Q: What does HSE06 give for H in an interstitial position in monoclinic HfO2?
A: The metastable trap level Et − Ev (+1/0) is 5.44 eV, the metastable trap depth Ec − Et (+1/0) is 0.25 eV, the metastable trap level Et − Ev (0/-1) is 2.67 eV and the metastable trap depth Ec − Et (0/-1) is 3.02 eV.